Calculated properties

| Compound | Symmetry | Case | Functional | Remark | Result |
|---|---|---|---|---|---|
| La2GeMoO8 | I-4 | neutral point defect V_La (site 2 of 2), 24-atom cell | LDA | - | total spin magnetic moment of the cell 3 μ_B; largest local magnetic moment (spin contribution) 0.375 μ_B |
| Sr3SiO | Imma | point defect Sb_Si, 1 in 8 | HSE | doubtful | total spin magnetic moment of the cell 1 μ_B |